Calculated properties

formula & symmetry & method & work function Φ [eV] \\
\hline
Zr3Pd4(11-20) surface & R-3 & r2SCAN & 4.0 \\
Pr2NdSi2(201) surface & P4/mbm & r2SCAN & 3.2 \\
Pt4B3(10-1) surface & C2/c & r2SCAN & 5.1 \\
LaMn2Ge2(103) surface & I4/mmm & r2SCAN & 3.6 \\